[DFT-r2SCAN] Cs2BaSn2Te4 in C2/m, neutral Sn on the Te site (7-fold site), relative to the pure elements, supercell of 27 atoms: E_form = 2.85 eV
[r²SCAN+rVV10] Sc2NiAg in P4/mmm, neutral Sc monovacancy, relative to the pure elements, supercell of 32 atoms: E_form = 1.69 eV